| compound | space group | system | theory | remark | result | experiment |
|---|---|---|---|---|---|---|
| cubic Sr$_2$AuAs | Fm-3m | - | vdW-DF3-opt1 | - | calculated lowest direct bandgap 0.825 eV | - |
| K2ThSnS4 | P2/m | - | HSE | - | calculated lowest direct bandgap 2.265 eV | - |
| trigonal MgHgBe$_2$Te$_4$ | P3m1 | same cell size and shape as CdHgBe$_2$Te$_4$ | GGA-PBEsol | - | calculated lowest direct bandgap 0.809 eV | - |
| Tl2ZrF6 | P-3m1 | +1% biaxial strain in the (0001) plane | HISS | - | calculated lowest direct bandgap 6.708 eV | - |
| Sr2AlNbO6 | I4/m | -2.4% uniaxial strain along [110] | DSH+SOC | - | calculated lowest direct bandgap 5.809 eV | - |
| tetragonal SrTe$_3$ | P4/mbm | - | HSE | doubtful: the cell's symmetry or starting geometry may have kept it from a lower structure | calculated lowest direct bandgap 1.331 eV | - |
| trigonal Sn$_2$TiS$_3$Se$_3$ | P3m1 | at 2 gigapascals | GW (G₀W₀@HSE06) | - | calculated lowest direct bandgap 1.361 eV | - |
| monoclinic SrY$_2$F$_8$ | C2/m | - | HSE | - | calculated lowest direct bandgap 9.466 eV | - |
| cubic ZnTiIrGa | F-43m | same cell size and shape as MgTiIrGa | HSE03 | - | calculated lowest direct bandgap 0.903 eV | - |
| wurtzite-stannite CZSiS | - | +2.25% strain applied along the [001] axis | evGW0@r2SCAN | - | calculated lowest direct bandgap 2.395 eV | unstrained Cu2ZnSiS4 (wurtz-stannite, Pmn21): smallest direct gap = 3.32 eV (300 K) |
| monoclinic TeSe$_2$ | C2 | biaxial ε$_∥$ = -0.75%, (010) plane | rev-vdW-DF2 | doubtful: two programs disagree under rev-vdW-DF2 | calculated lowest direct bandgap 0.424 eV | - |
| tetragonal Ba$_2$ZrS$_2$Te$_2$ | I4/mmm | - | r2SCAN-L | - | calculated lowest direct bandgap 0.270 eV | - |
| orthorhombic iron diboride (FeB$_2$) | Pnma | at 20 gigapascals | HSE | - | calculated lowest direct bandgap 1.484 eV | - |
| tetragonal ordered Ga$_{0.5}$Al$_{0.5}$N | P4/nmm | - | SCAN0 | - | calculated lowest direct bandgap 4.774 eV | - |
| monoclinic HfZrS$_3$Se | Pm | -2% strain applied along the [001] axis | r2SCAN+D3(BJ) | - | calculated lowest direct bandgap 1.204 eV | - |
| zinc-blende cadmium(II) selenide | - | - | DD-r2SCANH | - | calculated lowest direct bandgap 1.536 eV | band gap = 1.7 eV (sphalerite, 300 K, direct) |
| SnB2O3F2 | P31m | - | r2SCAN+rVV10 | - | calculated lowest direct bandgap 5.196 eV | - |
| orthorhombic Pb$_3$SO$_4$I$_2$ | Amm2 | - | HSE | - | calculated lowest direct bandgap 2.119 eV | - |
| zinc-blende BeS | F-43m | - | sX-LDA | - | calculated lowest direct bandgap 6.497 eV | - |
| Cd3Hg2S5 | R3m | -2% uniaxial strain along [0001] | optB86b-vdW | - | calculated lowest direct bandgap 0.157 eV | - |
| Hg2Mg4SeTe5 | P3m1 | +1.6% uniaxial strain along [11-20] | evGW@r2SCAN | - | calculated lowest direct bandgap 0.816 eV | - |
| rhombohedral SrBi$_2$ZrO$_6$ | R-3 | - | SCAN+rVV10 | - | calculated lowest direct bandgap 2.789 eV | - |
| rhombohedral KMg$_2$Cd$_2$Bi$_3$ | R-3m | - | HISS | - | calculated lowest direct bandgap 0.269 eV | - |
| orthorhombic Ga$_3$AlP$_2$Sb$_2$ | Amm2 | same cell size and shape as Ga$_3$AlP$_2$As$_2$ | HSE | - | calculated lowest direct bandgap 0.982 eV | - |
| tetragonal NaLiAg$_2$HfS$_4$ | P-42m | biaxial ε$_∥$ = +2%, (001) plane | DSH | - | calculated lowest direct bandgap 4.795 eV | - |
| AgCuHgSiTe4 | I-4 | - | r2SCAN+rVV10 | - | calculated lowest direct bandgap 0.212 eV | - |
| monoclinic Ag$_2$Au$_2$SnPbO$_4$ | C2 | - | r²SCAN | - | calculated lowest direct bandgap 1.224 eV | - |
| trigonal InGa$_5$N$_6$ | P3m1 | - | r2SCANh | - | calculated lowest direct bandgap 1.868 eV | - |
| ordered In0.25Ga0.25Al0.5N | Pmm2 | - | HSE | - | calculated lowest direct bandgap 2.983 eV | - |
| SrCaS2 | R-3m | - | PBEsol+D3(BJ) | - | calculated lowest direct bandgap 2.762 eV | - |
| trigonal Sr$_2$SH$_2$ | P-3m1 | - | HSE | - | calculated lowest direct bandgap 4.115 eV | - |
| Ca4GeSe5 | I4 | - | HSEsol | - | calculated lowest direct bandgap 2.812 eV; orientationally averaged effective hole mass (harmonic average) 0.567 m_e | - |